Calculated properties

1. S substituting for Co at the Σ3 (112)[1-10] symmetric tilt grain boundary in fluorite CoSi2, 0.96 solute atoms per nm²: r2SCAN (remark: not checked against measurements) minimum E_seg with respect to an equivalent bulk CoSi₂ site (negative if bound) -0.54 eV